DFT results

Q: What does HSE06 give for Ba on Hf's site next to interstitial F in monoclinic HfO2 (P21/c) (remark: Ba_Hf–F_i can rearrange into a lower defect)?
A: The M_tot (q = 0) is 1 μ_B, the M_tot (q = -1) is 0 μ_B and the M_tot (q = -3) is 0 μ_B.